Simulation summary

At the LAK on r2SCAN geometries level, an O atom (bonded to 4 In; 3.96 Å from the defect) at an O vacancy holding two H (charge 0; as two H on metals; the missing O was bonded to 4 In; nearest metals In at 2.1 Å, In at 2.2 Å, In at 2.4 Å, In at 2.9 Å and In at 3.9 Å) in In2O3 with an amorphous structure (remark: such values missed their lab check; a learned potential made the glass) shows a quadrupole coupling C_Q of ¹⁷O of 2.01 MHz.

According to r2SCAN, an O atom (bonded to 2 In, 1 Ga and 1 Zn; 2.40 Å from the defect) at interstitial H (charge +1; as a hydroxyl; nearest metals In at 2.7 Å, Zn at 2.7 Å, Zn at 2.8 Å, In at 2.8 Å and In at 2.9 Å) in a-InGaZnO (In:Ga:Zn = 4:1:1) (remark: such values missed their lab check; a learned potential made the glass) has a quadrupole coupling C_Q of ¹⁷O of -1.89 MHz and a field-gradient asymmetry η of 0.16.

At the r2SCAN ΔSCF on HSE06 geometries level, a Si atom (bonded to 2 Si at 2.34 to 2.36 Å and 1 Ge at 2.49 Å; 2.1 Å from the defect's centre; 7.8 Å into the Si0.75Ge0.25 from the interface) at a Si vacancy (charge -1; spin moment 1 μB; 8.9 Å into the Si0.75Ge0.25 from the interface) in a stack of SiO2 on Si0.75Ge0.25(001) strained to Si (remark: atoms' shifts narrowly missed their lab check; one small model of the interface; the alloy is an ordered stand-in; the mean of any spin-split line; the frozen core made Si's shifts 12% too large in test molecules) shows a core-level Si 2p binding-energy shift (relative to the mean line inside the Si0.75Ge0.25 without the defect) of -0.63 eV.

According to r2SCAN, Zr at the coincidence interface of Cu(111) with Ta-terminated rock-salt TaN(111) (substituting for Cu 3.2 Å from the interface plane, one solute atom per 0.72 nm², matched at 13:9 surface cells, rotated by 13.9°, TaN strained by -2.3% and -2.3%) (remark: not checked against measurements; an idealized interface, with no sites tried inside the TaN; the partner has distorted) has a segregation energy from a substitutional site in bulk Cu (negative if bound) of -0.33 eV.

According to optB88-vdW//rev-vdW-DF2, Ni(TMEDA)Cl2* + Al(CH3)3* → Ni(TMEDA)Cl* + Al(CH3)3Cl* on Al-terminated Ni2Al3(10-11) (tmeda: tetramethylethylenediamine) (remark: this method puts whole depositions too far uphill) has a reaction energy (each species adsorbed separately) of -0.34 eV.

According to LC-ωPBE-D3(BJ)/SMD//B3LYP-D4 with no outer waters, the aqueous conversion of [Hg(C3H4N2)2(H2O)2]²⁺ (distorted seesaw, singlet, ligand bound by 2 ring N, protonated at ring N ×2) to [Hg(C3H4N2)2(H2O)]²⁺ (T-shaped, singlet, ligand bound by 2 ring N, protonated at ring N ×2) (balanced by liquid water; ligand, in any protonation state: pyrazole) (remark: not checked against measurements) has a standard Gibbs energy change at 25 °C of -0.9 kJ/mol.

According to ωB97X-D3(BJ), the gas-phase protolysis Hf(N(CH3)2)3Cp + HCOOH → Hf(N(CH3)2)3(HCOO) + CpH has an activation entropy at 298 K and 1 bar (from separated reactants, singlet path) of -182.6 J/(mol K) and a zero-point contribution to the activation enthalpy (from separated reactants, singlet path) of -12.3 kJ/mol.

At the r2SCAN level, the (11-22)[1-100] symmetric tilt boundary in hexagonal close-packed Ru (loaded normal to the GB at 0 K, lateral dimensions fixed, 44-site bicrystal, minimum width 4.7 Å, GB spacing 13 Å, 450 eV cutoff, strain relative to the clean bicrystal length, tension positive) shows a normal stress (at 0% strain) of 0.0 GPa, a normal stress (at 3% strain) of 15.6 GPa, a normal stress (at 6% strain) of 27.3 GPa, a normal stress (at 9% strain) of 35.7 GPa and a normal stress (at 12% strain) of 37.5 GPa.

At the HSE06 level, an O atom (bonded to 1 O at 1.47 Å, 1 Al at 1.86 Å and 1 Ga at 1.97 Å; bonded to the added O; 0.8 Å into the amorphous InGa3Zn2O8 from the interface) at interstitial O (charge 0; 0.9 Å into the amorphous InGa3Zn2O8 from the interface) in a stack of amorphous Al2O3 film on amorphous InGa3Zn2O8 (remark: one small model of the interface) shows an intrinsic-atomic-orbital (IAO) charge of O (ground state) of -0.45 e.

According to r2SCAN+rVV10, the etch step (*N)3Si(NH2) + HCl(g) → (*N)2SiCl(NH2) + *NH (HCl breaking the Si-N back bond) on β-Si3N4(10-10) with 4.5 NH2 and 4.5 NH per nm² (1.32 nm² cell) (remark: the saddle covers only a later part of the step; so low a frequency is only rough) has a lower bound on the transition state's imaginary frequency of 97 cm-1.

At the r2SCAN level, the P-Be pair (P_In–Be_In) in zinc-blende indium monophosphide in F-43m, cubic (charge -1, Cs symmetry, local vibrational mode: the 12th highest of 13 found about its light atoms, in a phonon gap) (remark: further local modes may be missing; the cell may be too small) shows a share of the mode's kinetic energy (on a P 2.32 Å from the defect's P, the lower in share of 2 such) of 0.07 and a share of the mode's kinetic energy (on a P 2.24 Å from the defect's Be) of 0.04.

According to r2SCAN on r2SCAN+rVV10 geometries, 2H-phase MoS2 (P63/mmc) with 2.08% Cl-for-S substitution (dopant concentration 7.7×10²⁰ cm⁻³) (bulk layered host, neutral dopants in periodic supercell geometry, lattice held at undoped r2SCAN+rVV10 values, site sym. m, w/o SOC) (remark: not checked against measurements; another form is close in energy, and other methods may prefer it) has a shift on doping of the lowest level into which the conduction band edge splits (majority spin) of -0.521 eV, a spectral weight of the lowest level into which the conduction band edge splits (majority spin) of 8 %, a shift on doping of the second-lowest level into which the conduction band edge splits (majority spin) of -0.072 eV, a spectral weight of the second-lowest level into which the conduction band edge splits (majority spin) of 25 %, a shift on doping of the third-lowest level into which the conduction band edge splits (majority spin) of -0.023 eV and a spectral weight of the third-lowest level into which the conduction band edge splits (majority spin) of 31 %.

At the r2SCAN-D4/SMD//B3LYP-D4 level, Ge–Cl bond cleavage in Ge(OH)3-Cl by HCl in aqueous solution (associative mechanism, 3 additional explicit waters, preformed etchant complex at 1 mol/L) (remark: this method missed its lab check) shows a Gibbs energy of the reactant complex relative to the separated reactants (25 °C) of 11.8 kJ/mol, a Gibbs energy of the intermediate relative to the separated reactants (adduct, 25 °C) of 20.2 kJ/mol and a Gibbs energy of the product complex relative to the separated reactants (25 °C) of 10.8 kJ/mol.

According to HSE06, an O atom (bonded to 4 Zr at 2.04 to 2.30 Å; 2.4 Å from the defect's centre; 6.0 Å into the amorphous ZrO2 from the other interface) at an O vacancy (charge +1; spin moment 1 μB; 5.7 Å into the amorphous ZrO2 from the interface) in a stack of amorphous ZrO2 film on amorphous Al2O3 (remark: one small model of the interface) has an intrinsic-atomic-orbital (IAO) charge of O (ground state) of -0.76 e.

At the HSE06 on r2SCAN geometries level, an In atom (bonded to 5 O at 2.04 to 2.26 Å) in amorphous In-Zn mixed oxide with a molar In-to-Zn ratio of 2:1 (non-defective cell, melt-quench realization 5) (remark: such values missed their lab check, which had only other elements; a learned potential made the glass) shows a quadrupole coupling C_Q of ¹¹⁵In of 123 MHz.

According to harmonic transition-state theory on rev-vdW-DF2, Si2H6(ad) → SiH3SiH2(ad) + H(ad) on RuSi(110) (CsCl prototype, Ru/Si-terminated) with TMM precoverage 2.1 nm⁻² (0.97 nm² cell, tmm: trimethylenemethane) (remark: this method missed its lab check on clean surfaces' barriers; an adsorbate has partly split; it may split as it lands) has a log10 of the forward rate constant in s⁻¹ (200 °C) of 8.2, a log10 of the forward rate constant in s⁻¹ (300 °C) of 9.1 and a log10 of the forward rate constant in s⁻¹ (400 °C) of 9.7.